Relaxed structures from a DFT study of the gas-phase protolysis Si(CH3)2(N(CH3)2)(NH2) + NH3 → Si(CH3)(N(CH3)2)(NH2)2 + CH4

They can include metastable forms and fragments. Learned potentials proposed many of the starting structures.

A free molecule (3 C, 13 H, 3 N and 1 Si atoms, singlet), relaxed in ωB97X-D3(BJ):
20
pbc="F F F"
C -0.1 -1.935 -0.884
H 0.823 -1.764 -1.457
H -0.95 -1.958 -1.596
H -0.031 -2.937 -0.421
N -0.261 -0.908 0.129
C -1.464 -1.092 0.914
H -1.544 -0.326 1.698
H -2.386 -1.045 0.298
H -1.456 -2.078 1.413
Si 0.466 0.641 -0.113
C 0.076 1.701 1.375
H 0.691 2.615 1.334
H 0.307 1.179 2.317
H -0.98 2.014 1.408
N -0.003 1.58 -1.485
H 0.186 1.246 -2.418
H -0.848 2.13 -1.46
N 2.123 0.296 -0.419
H 2.619 -0.371 0.149
H 2.73 1.014 -0.782
